Compound & Space group & System & Theory & Result & observed \\
\hline
zinc-blende Si$_{0.5}$Ge$_{0.5}$ & F-43m & (110) facet, slab thickness 15.7 Å, H-passivated & HSE06@PBE & calculated band gap 1.4 eV & Si0.5Ge0.5 (alloy, amorphous): optical gap = 1.45 eV (film, hydrogenated a-Si,Ge:H, about 50 at.% Ge, glow discharge, Tauc plot) \\
pyrite-type nickel disulfide & Pa-3 & (001) facet, 8.3 Å thick film & PBE & work function 4.7 eV & - \\
CsCNO & Pnma & (010) surface, 9.6 Å film & PBEsol & surface energy 0.1 J/m2 & - \\
HgTiN$_{2}$ & P3m1 & (11-20) facet, 5.1 Å thick film & HSE06 & ionization energy 5.2 eV & - \\